First-principles data

[transition-state theory on ωB97M-V//r2SCAN+rVV10] amorphous SiO2 surface with an OH density of 4.1 nm⁻², reaction Ru(acac)2(CO)2 → Ru(acac)2(CO)* + CO (Ru(acac)2(CO)2 = bis(acetylacetonato)dicarbonylruthenium) at a full inhibitor layer of bis(dimethylamino)dimethylsilane (bound by SiMe2(NMe2)2 + H* → SiC4H12N* + C2H7N; 2.1 per nm²), less one molecule per cell,, cell footprint 1.45 nm², gas pressure set to 10 Pa (remark: not checked against measurements; an unconfirmed saddle; one patch of a glass that a learned potential made; the reference layer relaxed to a lower form; the slab has a lower form; with estimated vibrations): log10 of the rate constant from the adsorbed state in s⁻¹ at 250 °C = -8.0